{"compound": "Ni12Yb2P7", "space_group": "P-6", "method": "r2SCAN", "ytterbium 5d density of states at the Fermi energy per eV per ytterbium atom": 0.54, "ytterbium 4f density of states at the Fermi energy per eV per ytterbium atom": 0.88, "nickel 3d density of states at the Fermi energy per eV per nickel atom": 0.76, "phosphorus 3p density of states at the Fermi energy per eV per phosphorus atom": 0.43}
{"compound": "In6Ag4Ca", "space_group": "I-42m", "method": "r2SCAN", "calcium 3d density of states at the Fermi energy per eV per calcium atom": 0.38, "silver 4d density of states at the Fermi energy per eV per silver atom": 0.066, "indium 5s density of states at the Fermi energy per eV per indium atom": 0.12, "indium 5p density of states at the Fermi energy per eV per indium atom": 0.37}
{"compound": "Mn2Ti6Hf", "space_group": "C2/m", "method": "r2SCAN", "hafnium 5d density of states at the Fermi energy per eV per hafnium atom": 0.52, "titanium 3d density of states at the Fermi energy per eV per titanium atom": 0.91, "manganese 3d density of states at the Fermi energy per eV per manganese atom": 0.33}
{"compound": "Y2V4Zn3N3", "space_group": "C2/c", "method": "r2SCAN", "yttrium 4d density of states at the Fermi energy per eV per yttrium atom": 0.38, "vanadium 3d density of states at the Fermi energy per eV per vanadium atom": 0.70, "zinc 3d density of states at the Fermi energy per eV per zinc atom": 0.011, "nitrogen 2p density of states at the Fermi energy per eV per nitrogen atom": 0.067}